Computed values

* corundum (Al₂O₃), substitutional indium on the aluminum site (In_Al), charge -1, spin 1/2, about C3 symmetry, nucleus: O with 4 Al at 1.86 to 1.99 Å, 3.12 Å from the atom with the most spin, mean of 3 alike: PBEsol on HSE06 geometries (remark: this charge is never the stable one) ¹⁷O isotropic hyperfine coupling constant -30.2 MHz, anisotropic ¹⁷O hyperfine coupling constant b (A∥ = a + 2b) -1.51 MHz, quadrupolar coupling constant χ of oxygen-17 2.04 MHz, atomic spin population (Voronoi partitioning) 0.024 electrons
* bixbyite In₂O₃ (space group Ia3̄), zinc–vacancy complex (Zn_In–V_In), charge -1, spin 1/2, on the In site with 6 O at a mean 2.18 Å and the In site with 6 O at a mean 2.19 Å, about C1 symmetry, nucleus: O with 1 O at 1.31 Å and 1 In at 2.47 Å, with the most spin: PBEsol on HSE06 geometries ¹⁷O isotropic hyperfine coupling constant -24.5 MHz, anisotropic ¹⁷O hyperfine coupling constant b (A∥ = a + 2b) -84.3 MHz, quadrupolar coupling constant χ of oxygen-17 14.1 MHz, atomic spin population (Voronoi partitioning) 0.505 electrons
* InGaZnO₄ (space group P2/m), tungsten–vacancy complex (W_In–V_Ga), Ga and Zn ordered in rows, charge +1, spin 1/2, on the In site with 6 O at a mean 2.19 Å, about C1 symmetry, nucleus: O with 2 Zn at 1.96 to 1.97 Å and 1 Ga at 2.15 Å, with the most spin: DD-PBE0 on HSE06 geometries (remark: not fully relaxed) ¹⁷O isotropic hyperfine coupling constant -49.1 MHz, anisotropic ¹⁷O hyperfine coupling constant b (A∥ = a + 2b) -129 MHz, quadrupolar coupling constant χ of oxygen-17 -14.6 MHz, atomic spin population (Voronoi partitioning) 0.885 electrons
* monoclinic HfO₂, substitutional ruthenium on the hafnium site (Ru_Hf), charge -3, spin 1/2, about C1 symmetry, nucleus: O with 3 Hf at 2.04 to 2.13 Å, 3.14 Å from the atom with the most spin: r2SCAN on HSE06 geometries (remark: this charge is never the stable one; in a test radical the isotropic part was over 25% off the all-electron value) ¹⁷O isotropic hyperfine coupling constant -2.51 MHz, anisotropic ¹⁷O hyperfine coupling constant b (A∥ = a + 2b) -0.61 MHz
* β-Ga₂O₃, substitutional nickel on the gallium site (Ni_Ga), charge 0, spin 1/2, on the Ga site with 6 O at a mean 2.00 Å, about C1 symmetry, nucleus: O with 3 Ga at 1.85 to 2.03 Å and 1 Ni at 2.12 Å, 2.12 Å from the atom with the most spin: PBEsol on HSE06 geometries ¹⁷O isotropic hyperfine coupling constant -48.9 MHz, anisotropic ¹⁷O hyperfine coupling constant b (A∥ = a + 2b) -15.6 MHz, quadrupolar coupling constant χ of oxygen-17 -2.41 MHz, atomic spin population (Voronoi partitioning) 0.095 electrons
* alpha-quartz SiO₂, aluminum–nitrogen complex (Al_Si–N_O), charge +1, spin 1/2, about C1 symmetry, nucleus: O with 2 Si at 1.59 to 1.63 Å, 2.73 Å from the atom with the most spin: hybrid DFT (HSE06) ¹⁷O isotropic hyperfine coupling constant -5.36 MHz, anisotropic ¹⁷O hyperfine coupling constant b (A∥ = a + 2b) -3.86 MHz, quadrupolar coupling constant χ of oxygen-17 -5.36 MHz, electric field gradient asymmetry parameter 0.14, atomic spin population (Voronoi partitioning) 0.020 electrons, integrated s spin density inside the atomic PAW sphere 0.001 electrons
* HfZrO₄ (space group Pc), substitutional copper on the hafnium site (Cu_Hf), polar orthorhombic phase, Hf and Zr in alternate (001) planes, charge 0, spin 3/2, about C1 symmetry, nucleus: O with 1 Cu at 1.98 Å, 1 Hf at 2.12 Å and 2 Zr at 2.14 to 2.27 Å, 1.98 Å from the atom with the most spin: PBEsol on HSE06 geometries (remark: a lower, rearranged state exists) ¹⁷O isotropic hyperfine coupling constant -15.2 MHz, anisotropic ¹⁷O hyperfine coupling constant b (A∥ = a + 2b) -9.93 MHz, quadrupolar coupling constant χ of oxygen-17 -3.00 MHz, atomic spin population (Voronoi partitioning) 0.182 electrons
* zircon-type HfSiO₄, substitutional boron on the silicon site (B_Si), charge +1, spin 1, about C2v symmetry, nucleus: O with 1 B at 1.55 Å and 2 Hf at 2.32 to 2.46 Å, with the most spin, mean of 2 alike: DD-PBE0 on HSE06 geometries (remark: a lower, rearranged state exists) ¹⁷O isotropic hyperfine coupling constant -27.1 MHz, anisotropic ¹⁷O hyperfine coupling constant b (A∥ = a + 2b) -64.8 MHz, quadrupolar coupling constant χ of oxygen-17 -13.5 MHz, atomic spin population (Voronoi partitioning) 0.858 electrons
* sinoite (Si₂N₂O), substitutional titanium on the silicon site (Ti_Si), charge -1, spin 1/2, about C1 symmetry, nucleus: O with 1 Si at 1.59 Å and 1 Ti at 1.84 Å, 1.84 Å from the atom with the most spin: DD-PBE0 on HSE06 geometries ¹⁷O isotropic hyperfine coupling constant 5.54 MHz, anisotropic ¹⁷O hyperfine coupling constant b (A∥ = a + 2b) 1.36 MHz, quadrupolar coupling constant χ of oxygen-17 -2.44 MHz, atomic spin population (Voronoi partitioning) 0.011 electrons
* monoclinic ZrO₂ (space group P2₁/c), carbon–vacancy complex (C_O–V_O), charge +1, spin 1/2, on the O site with 4 Zr at a mean 2.21 Å and the O site with 3 Zr at a mean 2.09 Å, about C1 symmetry, nucleus: O with 4 Zr at 2.16 to 2.27 Å, 2.62 Å from the atom with the most spin: r2SCAN on HSE06 geometries (remark: this charge is never the stable one; in a test radical the isotropic part was over 25% off the all-electron value) ¹⁷O isotropic hyperfine coupling constant -25.5 MHz, anisotropic ¹⁷O hyperfine coupling constant b (A∥ = a + 2b) -9.26 MHz
* tetragonal GeO₂, vacancy–hydrogen complex (V_Ge–Hᵢ), charge -2, spin 1/2, about Cs symmetry, nucleus: O with 2 Ge at 1.91 to 1.92 Å, with the most spin: DD-PBE0 on HSE06 geometries ¹⁷O isotropic hyperfine coupling constant -51.4 MHz, anisotropic ¹⁷O hyperfine coupling constant b (A∥ = a + 2b) -133 MHz, quadrupolar coupling constant χ of oxygen-17 -13.4 MHz, atomic spin population (Voronoi partitioning) 0.893 electrons
* rutile TiO₂, substitutional iron on the titanium site (Fe_Ti), charge -2, spin 2, about D2h symmetry, nucleus: O with 2 Ti at 1.86 Å and 1 Fe at 2.10 Å, 2.1 Å from the atom with the most spin, mean of 4 alike: DD-PBE0 on HSE06 geometries ¹⁷O isotropic hyperfine coupling constant -9.33 MHz, anisotropic ¹⁷O hyperfine coupling constant b (A∥ = a + 2b) -1.52 MHz, quadrupolar coupling constant χ of oxygen-17 1.14 MHz, atomic spin population (Voronoi partitioning) 0.038 electrons
* ZnO, fluorine–vacancy complex (F_O–V_Zn), charge 0, spin 1/2, about C1 symmetry, nucleus: O with 3 Zn at 1.89 Å, 3.53 Å from the atom with the most spin: DD-PBE0 on HSE06 geometries ¹⁷O isotropic hyperfine coupling constant -3.26 MHz, anisotropic ¹⁷O hyperfine coupling constant b (A∥ = a + 2b) -3.69 MHz, quadrupolar coupling constant χ of oxygen-17 3.49 MHz, atomic spin population (Voronoi partitioning) 0.021 electrons
* MgO, oxygen-site vacancy (V_O), charge +1, spin 1/2, about Oh symmetry, nucleus: O with 6 Mg at 2.09 to 2.11 Å, 4.65 Å from the atom with the most spin, mean of 12 alike: PBEsol on HSE06 geometries ¹⁷O isotropic hyperfine coupling constant -1.77 MHz, anisotropic ¹⁷O hyperfine coupling constant b (A∥ = a + 2b) -0.14 MHz, quadrupolar coupling constant χ of oxygen-17 -0.07 MHz, atomic spin population (Voronoi partitioning) 0.001 electrons